{"compound": "wurtzite-type ZnO containing Ge at 2.08% of cation sites and charge-balancing cation vacancies at 2.08% of cation sites", "system": "stress-free, one quasi-random Zn46GeO48 cell, uniform polarization reversal through the layered hexagonal structure", "method": "r²SCAN+rVV10", "mean travel of the anions relative to the cations [Å]": 1.249, "effective charge of an anion over its travel [e]": -1.99}
{"compound": "wurtzite AlN with Mg on 8.33% of the cation sites and Ti on 8.33% of the cation sites", "system": "(0001) film at +2% biaxial strain, one quasi-random Al40Mg4Ti4N48 cell, uniform polarization reversal through the layered hexagonal structure", "method": "r²SCAN+rVV10", "mean travel of the anions relative to the cations [Å]": 1.055, "effective charge of an anion over its travel [e]": -3.06}
{"compound": "Pca2₁ HfO2 with 3.12% Sr on cation sites, compensated by vacancies on 1.56% of O sites", "system": "(001) film at +2% biaxial strain, one quasi-random Hf31SrO63 cell, uniform polarization reversal with oxygen crossing the cation planes, through Pbcm", "method": "r²SCAN+rVV10", "mean travel of the anions relative to the cations [Å]": 0.718, "effective charge of an anion over its travel [e]": -2.09}
{"compound": "Zn/Si co-substituted wurtzite GaN with cation-site fractions of 8.33% Zn and 8.33% Si", "system": "(0001) film at -2% biaxial strain, one quasi-random Ga40Zn4Si4N48 cell, uniform polarization reversal through the layered hexagonal structure", "method": "r²SCAN+rVV10", "mean travel of the anions relative to the cations [Å]": 1.341, "effective charge of an anion over its travel [e]": -2.91}
{"compound": "Pca2₁ ZrO2 with 6.25% Ga on cation sites, compensated by vacancies on 1.56% of O sites", "system": "(111) film at -1% biaxial strain, one quasi-random Zr30Ga2O63 cell, uniform polarization reversal with oxygen crossing the cation planes, through Pbcm", "method": "r²SCAN+rVV10", "remark": "the polar phase is strongly distorted", "mean travel of the anions relative to the cations [Å]": 0.795, "effective charge of an anion over its travel [e]": -2.01}
{"compound": "Sr,W-codoped polar orthorhombic ZrO2 (Pca2₁) with 6.25% Sr and 6.25% W on the cation sites", "system": "stress-free, one quasi-random Zr28Sr2W2O64 cell, uniform polarization reversal through the tetragonal structure", "method": "r²SCAN+rVV10", "mean travel of the anions relative to the cations [Å]": 0.548, "effective charge of an anion over its travel [e]": -1.98}
{"compound": "N-doped Pca2₁ Hf0.5Zr0.5O2 with N substituting on 3.12% of the anion sublattice and compensating O vacancies on 1.56% of O sites", "system": "(111) film at 0% biaxial strain, one quasi-random Hf16Zr16O61N2 cell, uniform polarization reversal with the polar and spacer layers swapping roles", "method": "r²SCAN+rVV10", "mean travel of the anions relative to the cations [Å]": 0.550, "effective charge of an anion over its travel [e]": -1.99}